First-principles data

LaNdThAl6 (P6mm); r²SCAN; V/N 24.3 Å^3/atom
LuTiRu2 (Fm-3m); GGA-PBE; mass density 10.71 g/cm^3; ΔE vs. competing phases 66 meV/atom; cohesive energy of the solid 6.24 eV per atom; DOS at the Fermi level 0.50 per eV per atom